First-principles data

When Si3N4 (amorphous) is measured, the band gap is 5.0 eV (stoichiometric). When beta-silicon nitride (space group #176) is calculated with HSE06@PBE, the calculated E_g is 5.78 eV.
We ran DFT-PBE on orthorhombic Mg₃Se₂S (space group #44) and found that its formation energy per atom is -1.30 eV per atom.
When a sheet of niobium diselenide is calculated with SevenNet-0 (machine-learned potential), the formation energy per atom is -0.81 eV per atom.
We ran DFT-PBEsol on rhombohedral rubidium germanium iodide (biaxial ε_∥ = -1.5%, (10-10) plane) (remark: doubtful: the k-mesh, or the interpolation on it, may be too coarse) and found that its ΔE vs. the undeformed cell is 1.887 meV per atom.
When KRbCu2O3 (space group R-3m) is calculated with DFT-PBE, the crystallographic density D_x is 2.796 g/cm³, the mean distance to the closest neighbouring atom is 2.176 Å, the a-axis length is 6.219 Å, the c-axis lattice parameter is 15.94 Å and the average of the 3 shortest interatomic distances from the Cu site is 1.826 Å.
We ran DFT-PBE on GaAlP2 (space group Pmn21) (-1.5% biaxial strain in the (001) plane) and found that its average volume per atom is 20.8 Å³ per atom.
We ran r2SCAN+D3(BJ)-ATM on hexagonal WSSe (space group #187) and found that its G_Hill is 38.99 GPa, its aggregate Young's modulus Y (VRH) is 94.18 GPa, its elastic modulus C11 is 227.4 GPa, its elastic modulus C12 is 49.56 GPa and its elastic modulus C13 is 9.22 GPa.
When tetragonal RbCsClI (space group #99) (biaxial ε_∥ = -1.2%, (001) plane) is calculated with DFT (LDA), the CBM effective mass is 0.36 m₀.